Computed values

NiAs-type CrSe (P63/mmc), double counting: following, bands: pbesol, kelvin: 600 by PBEsol+DMFT at 600 K, paramagnetic → DMFT gap in the paramagnetic phase 0.0 eV, maximum persistent local moment μ_loc (one Cartesian component, paramagnetic DMFT) 3.99 μ_B, largest instantaneous local magnetic moment along one axis from DMFT 4.11 μ_B